{"formula": "cubic Ti4C3N", "sg": "Pm-3m, cubic", "xc": "DFT-PBEsol", "bulk modulus [GPa]": 278}
{"formula": "monoclinic BaCa2Pb3S6", "sg": "C2/m, monoclinic", "xc": "DFT-PBEsol", "bulk modulus [GPa]": 56}
{"formula": "Sr4Zn3HgAs4", "sg": "P1", "xc": "DFT-PBEsol", "bulk modulus [GPa]": 49}
{"formula": "orthorhombic In4N2AsSb", "sg": "Pmm2, orthorhombic", "xc": "PET-OMAD-S (machine-learned potential)", "bulk modulus [GPa]": 75}
{"formula": "triclinic Sn3PbGe4Si4", "sg": "P1, triclinic", "xc": "DFT-PBEsol", "bulk modulus [GPa]": 61}
{"formula": "hexagonal HfCoP", "sg": "P-62m, hexagonal", "xc": "DFT-PBEsol", "bulk modulus [GPa]": 218}
{"formula": "monoclinic In2PSb", "sg": "C2/m, monoclinic", "xc": "DFT-HSE06", "bulk modulus [GPa]": 66}
{"formula": "orthorhombic Mg3MoAs4", "sg": "Pmn2_1, orthorhombic", "xc": "PET-OMAD-S (machine-learned potential)", "bulk modulus [GPa]": 48}
{"formula": "RbZnAs", "sg": "P-6m2", "xc": "DFT-PBEsol", "bulk modulus [GPa]": 34}
{"formula": "orthorhombic Hg3Se2Te", "sg": "Imm2, orthorhombic", "xc": "AM05", "bulk modulus [GPa]": 45}
{"formula": "orthorhombic Hg3ZnSe2Te2", "sg": "Amm2, orthorhombic", "xc": "PET-OMAD-S (machine-learned potential)", "bulk modulus [GPa]": 47}
{"formula": "Pb3Cd2S5", "sg": "R-3m", "xc": "PET-OMAD-S (machine-learned potential)", "bulk modulus [GPa]": 64}
{"formula": "hexagonal Ti4CuGaC2", "sg": "P-6m2, hexagonal", "xc": "SevenNet-0 (machine-learned potential)", "remark": "doubtful: the cell is unstable against strain in DFT", "bulk modulus [GPa]": 131}
{"formula": "monoclinic Rb2LaBiS4", "sg": "P2/m, monoclinic", "xc": "PET-OMAD-S (machine-learned potential)", "bulk modulus [GPa]": 38}
{"formula": "La4As", "sg": "Pm-3m", "xc": "SevenNet-0 (machine-learned potential)", "bulk modulus [GPa]": 38}
{"formula": "rhombohedral Cu4SnSb10", "sg": "R3m, rhombohedral", "xc": "DFT-PBEsol", "bulk modulus [GPa]": 33}